Computed values

indium on the aluminum site near the interface of a-Al₂O₃ on a-InGaZn₄O₇, 4-coordinated site (all O) in amorphous Al₂O₃, 0.9 Å away from interface 1 by HISS (remark: one site in one model; the glass itself may hold the carrier; not converged with the cell's size; the same calculation in HSE06 missed its lab check) → (+1/0) charge transition level above the VBM of amorphous InGaZn₄O₇ 0.94 eV